First-principles data

Ga4Sb2O9 (Pbam) / r²SCAN / formation energy from the elements -1.86 eV/atom
ZnGaSnSb3 (#122) / HSE06 with spin-orbit coupling / HSE06 direct–fundamental gap difference including SOC 0.00 eV / HSE06 band gap reduction due to spin-orbit coupling 0.25 eV
(201)-oriented SmPd2Ge surface (#62) / r²SCAN / γ_surf 1.23 J/m2
NdPdBi (F-43m) / r²SCAN / ρ 9.63 g cm⁻³ / energy above the lowest-energy combination of other phases -125 meV per atom
GdNi (#63) / phonons alone in PBEsol, with the spins held in order, at 300 K / phonon-limited electron mean free path at room temperature 5.7 nm / phonon-limited electrical resistivity at room temperature 21.88 μΩ·cm
Ni5SbTe2 (#139) / r2SCAN+rVV10 / calculated bandgap 0.00 eV
ScPtCu2 (#139) / r²SCAN / r2SCAN electron-phonon resistivity at room temperature in the lowest-resistivity direction 9.15 μΩ·cm
Li2HfWO6 (#146) / GGA-PBEsol / shear elastic modulus 83 GPa / Young's modulus 203 GPa